DFT results

tantalum(IV) carbide [#194] by r2SCAN -> unit-cell parameter a 3.141 angstrom, lattice parameter c 5.501 angstrom
ordered Sc0.4Ga0.4Al0.2N [#160] by r2SCAN -> unit-cell parameter a 3.060 angstrom, lattice parameter c 36.88 angstrom
rock-salt stannous selenide [#225] by PBEsol -> unit-cell parameter a 5.945 angstrom [observed: a = 6.02 Å (cF8)]
Cd3HgS4 [P-43m] by r2SCAN -> unit-cell parameter a 5.900 angstrom
ordered Cd0.5Hg0.125Zn0.375Se [#156], substitutional S on the Se site (site 4 of 8), 1/24 substitution by r2SCAN -> unit-cell parameter a 4.194 angstrom, lattice parameter c 27.77 angstrom, average distance from the dopant site to its 4 nearest neighbors 2.487 angstrom, relative change in mean atomic volume -0.546 %
HfGe2SiO8 [#12], substitutional Sb on the Ge site, 1/4 substitution by r2SCAN -> unit-cell parameter a 8.891 angstrom, b lattice parameter 6.021 angstrom, lattice parameter c 4.546 angstrom, average distance from the dopant site to its 6 nearest neighbors 2.066 angstrom, relative change in mean atomic volume 5.056 %
hcp Al [P63/mmc], Au substituting for Al, 1 in 36 by r2SCAN -> unit-cell parameter a 2.808 angstrom, lattice parameter c 4.682 angstrom, average distance from the dopant site to its 12 nearest neighbors 2.837 angstrom, relative change in mean atomic volume 0.081 %
In2AgPSe2 [#119] by r2SCAN -> unit-cell parameter a 4.203 angstrom, lattice parameter c 18.54 angstrom, mass density 5.339 g/cm^3, mean NN distance 2.594 angstrom, closest atom–atom distance 2.558 angstrom
PdCaTeO6 [#149] by HSE06 -> unit-cell parameter a 5.137 angstrom, lattice parameter c 5.076 angstrom, mass density 5.298 g/cm^3, mean NN distance 1.982 angstrom, mean nearest-neighbour (NN) distance of tellurium for a coordination number of 6 1.925 angstrom
SnGeS2Se2 [P21/m] by r2SCAN+rVV10 -> unit-cell parameter a 6.298 angstrom, b lattice parameter 3.634 angstrom, lattice parameter c 12.08 angstrom
ordered Cs0.5K0.5CdSb [#164], substitutional In on the Cd site, 1/8 substitution by r2SCAN -> unit-cell parameter a 4.880 angstrom, lattice parameter c 11.10 angstrom, average distance from the dopant site to its 3 nearest neighbors 2.885 angstrom, relative change in mean atomic volume 1.351 %
NbSr2O4 [#139], substitutional In on the Nb site, 1/5 substitution by r2SCAN -> unit-cell parameter a 4.050 angstrom, lattice parameter c 12.61 angstrom, average distance from the dopant site to its 6 nearest neighbors 2.117 angstrom, relative change in mean atomic volume 1.269 %
CrB-type manganese monoboride, substitutional Fe on the Mn site, 1/12 substitution by r2SCAN -> unit-cell parameter a 2.970 angstrom, b lattice parameter 7.638 angstrom, lattice parameter c 2.941 angstrom, average distance from the dopant site to its 7 nearest neighbors 2.189 angstrom, relative change in mean atomic volume -0.044 %
CoTa [#194] by r2SCAN -> unit-cell parameter a 4.981 angstrom, lattice parameter c 7.731 angstrom
HfBa2O4 [#139], substitutional Lu on the Hf site, 1/5 substitution by r2SCAN -> unit-cell parameter a 4.189 angstrom, lattice parameter c 13.42 angstrom, average distance from the dopant site to its 6 nearest neighbors 2.172 angstrom, relative change in mean atomic volume 1.357 %
ordered WGe0.8Si1.2 [#107], substitutional Bi on the Ge site (site 3 of 4), x_Bi = 25% by PBEsol -> unit-cell parameter a 3.228 angstrom, lattice parameter c 43.67 angstrom, average distance from the dopant site to its 10 nearest neighbors 3.201 angstrom, relative change in mean atomic volume 8.555 %
CdZnTe2 [P1], Cu substituting for Zn (site 1 of 3), 1 in 6 by r2SCAN -> unit-cell parameter a 4.415 angstrom, b lattice parameter 7.362 angstrom, lattice parameter c 11.80 angstrom, average distance from the dopant site to its 4 nearest neighbors 2.588 angstrom, relative change in mean atomic volume -1.276 %
wurtzite zinc monoselenide, substitutional Pb on the Zn site, 1/18 substitution by HSE06 -> unit-cell parameter a 4.065 angstrom, lattice parameter c 6.690 angstrom, average distance from the dopant site to its 4 nearest neighbors 2.869 angstrom, relative change in mean atomic volume 3.217 %
chalcopyrite CGSe, substitutional Tl on the Ga site, 1/8 substitution by r2SCAN -> unit-cell parameter a 5.641 angstrom, lattice parameter c 11.20 angstrom, average distance from the dopant site to its 4 nearest neighbors 2.661 angstrom, relative change in mean atomic volume 2.119 %
ordered BeSe0.5Te0.5 [#122] by r2SCAN -> unit-cell parameter a 5.418 angstrom, lattice parameter c 10.82 angstrom, mass density 4.696 g/cm^3, mean NN distance 2.305 angstrom, mean nearest-neighbour (NN) distance of beryllium for a coordination number of 4 2.348 angstrom
AlIn2Te4 [#121] by r2SCAN -> unit-cell parameter a 6.912 angstrom, lattice parameter c 10.78 angstrom
thallium trichlorostannate [#161], substitutional S on the Cl site, 1/18 substitution by PBEsol -> unit-cell parameter a 7.566 angstrom, lattice parameter c 18.74 angstrom, average distance from the dopant site to its nearest neighbor 2.554 angstrom, relative change in mean atomic volume -1.085 %
AlHf4C2Sb [#187], substitutional As on the Sb site, 1/4 substitution by r2SCAN -> unit-cell parameter a 3.326 angstrom, lattice parameter c 13.93 angstrom, average distance from the dopant site to its 12 nearest neighbors 3.116 angstrom, relative change in mean atomic volume -0.985 %
FeYGe [#139], substitutional Sn on the Ge site, 1/10 substitution by PBEsol -> unit-cell parameter a 4.035 angstrom, lattice parameter c 13.34 angstrom, average distance from the dopant site to its 4 nearest neighbors 2.593 angstrom, relative change in mean atomic volume 1.648 %